rev-vdW-DF2 gives the reaction Ru(C2H5)Cp(CO)2* → RuCp(CO)2* + C2H5* on Ru(0001) (remark: this method puts whole depositions too far uphill) a ΔE_rxn (species adsorbed separately) of -1.15 eV. r2SCAN meta-GGA gives an O atom (bonded to 2 Ga and 1 Zn; 3.02 Å from the defect) at an O vacancy holding two H (charge 0; as two H on metals; the missing O was bonded to 2 Ga and 1 Zn; nearest metals Ga at 1.7 Å, Ga at 1.9 Å, Zn at 3.4 Å, In at 3.9 Å and Ga at 4.1 Å) in low-density amorphous InGaZnO4 (5.24 g/cm³) (remark: not checked against measurements; a learned potential made the glass; with the core hole its sign may differ) an O 1s binding energy shift without final-state effects, relative to the O average in the defect-free film of 0.16 eV and an O 1s binding energy shift in the initial-state approximation, relative to the same atom without the defect of 0.18 eV. r2SCAN+rVV10 predicts that MoCl5 adsorbed on the clean m-HfO2(-111) surface (coverage 0.76 per nm², reacted: split into MoCl4 (on Hf and O) and Cl (on Hf), 1 Mo-Cl bond opened) (remark: not checked against measurements; other products may be lower) has a reaction energy for chemisorption from the gas, with reaction at the surface (negative = exothermic) of -4.79 eV. RPA@PBEsol//r2SCAN+rVV10 predicts that ZrCl4 on NH-terminated TiN(111), with 1 ML NH in the next-layer N sites (coverage 1.08 per nm², intact) (remark: not checked against measurements; an idealized termination) has an Ead (negative values indicate attraction to the surface) of -1.44 eV. HSE06 hybrid DFT gives the aluminum–oxygen complex (Al(Ga)–O(i)) in beta-Ga2O3 (space group C2/m) (in its lowest form at each charge) (remark: not checked against measurements) a change in defect formation energy at -1.5% volumetric strain under hydrostatic deformation, charge state 0 of 85 meV, a change in defect formation energy at +1.5% volumetric strain under hydrostatic deformation, charge state 0 of -81 meV, a change in defect formation energy at -2% biaxial strain in the (001) plane for charge state 0 of 189 meV, a change in defect formation energy at +2% biaxial strain in the (001) plane for charge state 0 of -170 meV, a ΔEf (q = 0) at -1% strain under uniaxial stress along [100] of -16 meV and a ΔEf (q = 0) at +1% strain under uniaxial stress along [100] of 16 meV. DD-PBE0 on HSE06 geometries gives silicon incorporated on the aluminum sublattice (Si(Al)) in corundum (Al2O3) (charge 0, spin 1/2, about C3 symmetry, nucleus: O with 4 Al at 1.86 to 1.98 Å, 4.15 Å from the atom with the most spin, mean of 3 alike) (remark: this charge is never the stable one) an isotropic ¹⁷O hyperfine constant A_iso of -6.05 MHz, an anisotropic ¹⁷O hyperfine coupling constant b (A∥ = a + 2b) of -0.47 MHz, a ¹⁷O quadrupole coupling constant of 2.36 MHz and an atomic spin population (Voronoi partitioning) of 0.003 electrons. RPBE//rev-vdW-DF2 predicts that the reaction Zn(C2H5)* → Zn* + C2H5* on Co(0001) (remark: this method puts whole depositions too far uphill) has a ΔE_rxn (species adsorbed separately) of 0.64 eV. transition-state theory on rev-vdW-DF2//r2SCAN+rVV10 gives the reaction SiCl4 → SiCl3* + Cl* on bare Si(100), with buckled dimers (p(2×2)) (1.18 nm² cell, gas at 10 Pa) (remark: this method missed its lab check on sticking probabilities; a lower path may exist; the path was followed in a higher electronic state; with estimated vibrations) an Arrhenius activation energy of the surface reaction starting from the adsorbed state at 250 °C of 0.34 eV, a log10 of the first-order rate constant for reaction of the adsorbed species, in s⁻¹, at 250 °C of 9.3, a log10(k_−1/s⁻¹) for the reverse step at 250 °C of -6.5 and a log10 of the reaction probability at 250 °C of -3.2. rev-vdW-DF2 gives atomic Si adsorbed on W(110) (remark: this method missed its lab check) an E_f (vs. SiH4(g), H2(g)) of -1.29 eV. rev-vdW-DF2 predicts that a 4-layer stack of BN in Ab Ba Ac Ca stacking (sites lettered from the bottom, anions in capitals) (remark: not checked against measurements) has a VBM relative to the vacuum level above of -5.897 eV and an E_CBM − E_vac (top side) of -1.730 eV. r2SCAN+rVV10 predicts that one CO2 molecule in normal-density amorphous SiO2 generated by bond switching (at one cell's bottleneck, in a ring of 7 Si and 7 O atoms, centred 2.5 Å from the nearest atom of the undisturbed glass, closest contact O to O 2.49 Å) (remark: not checked against measurements; the glass is a bond-switching model) has a percolation barrier for permeation through the glass, measured from the free gas of 0.46 eV, a migration energy Em (deepest site to the peak of the lowest-barrier path across the glass) of 0.95 eV and a zero-point contribution to the permeation barrier of 0.05 eV. r2SCAN+rVV10 predicts that the reaction [C8H17S]* + MoCl5 → Cl* + [C8H17S]MoCl4* at a full inhibitor layer of 1-octanethiol (bound by OctSH → C8H17S* + ½ H2; 5.9 per nm²) on bare (110) face of molybdenum (1.54 nm² cell) (remark: not checked against measurements) has a reaction energy to the adsorbed products, relative to the separated reactants of -1.08 eV and a net reaction energy with reactants and products at infinite separation of 1.74 eV. detailed balance with unit sticking on r2SCAN+rVV10//rev-vdW-DF2 gives the N2O adsorbate on Ni(111) (remark: the same calculation in rev-vdW-DF2 missed its lab check on binding energies) a log10(kd/s⁻¹) for desorption at 200 °C of 6.4, a log10(kd/s⁻¹) for desorption at 300 °C of 8.2 and a log10(kd/s⁻¹) for desorption at 400 °C of 9.4. ωB97X-D3(BJ) predicts that gaseous BMeBr (name: bromo(methyl)boron) has a d(B–C) of 1.551 Å, a d(B–Br) of 1.892 Å and a ∠Br–B–C of 125 °. PBEsol on HSE06 geometries gives the vacancy–vacancy complex (V(O)–V(Ti)) in rutile (TiO2) (charge -1, spin 1/2, about C1 symmetry) (remark: this charge is never the stable one) a total net spin on oxygen atoms of 1.08 electrons and a total net spin on titanium atoms of -0.09 electrons. rev-vdW-DF2 predicts that the reaction CH3* → CH2* + H* on Al-terminated RuAl(100) precovered with 7.4 CH3 per nm² (1.07 nm² cell) has a length of the breaking C-H bond in the transition state of 1.50 Å, a magnitude of the imaginary vibrational wavenumber at the saddle point, slab kept rigid of 1284 cm⁻¹, a net QTAIM charge on the adsorbate in the transition state of -1.13 e and a zero-point energy correction to the forward activation energy of -0.19 eV. DFT (PBEsol) gives randomly placed Cu atoms on Al sites in CuAl2 (space group I4/mcm) (11.9 per 100 lattice sites, or 18% of the Al sites) (remark: the lattice partly rebuilt itself on relaxing; a cell changed shape, which a film might not allow) a typical Cu–Cu nearest-neighbor distance of 2.37 Å, a typical nearest-neighbor distance from Cu to Al of 2.50 Å and a typical Al–Al nearest-neighbor distance of 2.71 Å. LAK ΔSCF on r2SCAN geometries gives an In atom (with a share of the trapped electrons; neighbours O at 2.12, 2.18, 2.20 and 2.33 Å; nearest metal In at 2.98 Å; 1.92 Å from the defect) at an O vacancy (charge 0; the missing O was bonded to 4 In; nearest metals In at 1.7 Å, In at 1.9 Å, In at 2.4 Å, In at 2.7 Å and In at 3.6 Å) in amorphous phase of In-Ga-Zn-O with 2:1:1 cation stoichiometry (remark: not checked against measurements; a learned potential made the glass) an EB(In 3d) − ⟨EB(In 3d, defect-free film)⟩ of 0.03 eV. transition-state theory on optB88-vdW//r2SCAN+rVV10 predicts that RuO4 adsorbed on a full inhibitor layer of butylphosphonic acid (bound by BuPO3H2 → PC4H10O3* + ½ H2; 5.4 per nm²), less one molecule per cell, on bare (111) face of copper (1.48 nm² cell) (remark: not checked against measurements; it binds more strongly between the inhibitors; the adsorbed precursor is ionized, so this holds only at about one per cell; the reference layer relaxed to a lower form; with estimated vibrations) has an Arrhenius Ea for molecular desorption at 250 °C of 0.68 eV, a base-10 logarithm of the rate constant for desorption of the intact molecule in s⁻¹ at 150 °C of 7.3, a base-10 logarithm of the rate constant for desorption of the intact molecule in s⁻¹ at 250 °C of 8.9 and a base-10 logarithm of the rate constant for desorption of the intact molecule in s⁻¹ at 350 °C of 9.9. scalar-relativistic ωB97M-V predicts that the isolated neutral Pd–Cs diatomic system (lowest electronic state found, classical scattering by the repulsive part of the potential, by centre-of-mass energy) (remark: not checked against measurements) has an elastic momentum-transfer cross section Qm at 100 eV of 5.33 Å², an elastic momentum-transfer cross section Qm at 300 eV of 3.55 Å², an elastic momentum-transfer cross section Qm at 1000 eV of 2.03 Å² and an elastic momentum-transfer cross section Qm at 3000 eV of 1.10 Å². rev-vdW-DF2 gives free-standing monolayer 1T-SnSe2 (remark: such values missed their lab check) a VBM relative to the vacuum level of -6.17 eV. rev-vdW-DF2 gives cyclo[C(CH3)CH2CH2CH2CH2](ads) on Al3Sc(111), Al/Sc-terminated a total net Bader charge summed over the adsorbate atoms of -0.74 e, a ΔΦ (after minus before adsorption) at one adsorbate per 1.16 nm² of -0.47 eV and a highest-frequency harmonic mode of the adsorbate of 2992 cm⁻¹. r2SCAN meta-GGA predicts that the hydrogen–hydrogen complex (H(i)–H(i)) in 4H-SiC (4H polytype, charge 0, C3v symmetry, atom: the other of the defect's two H, with 1 H as neighbours) has an on-site force constant along the stiffest axis (all other atoms fixed) of 31.6 eV/Å², a middle eigenvalue of the on-site force-constant matrix with all other atoms held fixed of 5.31 eV/Å², a smallest eigenvalue of the on-site force-constant matrix with all other atoms held fixed of 5.13 eV/Å² and a ΔZPE (H − D, harmonic approximation) of 85 meV. optB88-vdW//rev-vdW-DF2 gives Si-terminated hexagonal MoSi2(10-11) with adsorbed CH3CH2CHC (remark: the same calculation in rev-vdW-DF2 missed its lab check) an E_f (vs. CH4(g), H2(g)) of 2.97 eV.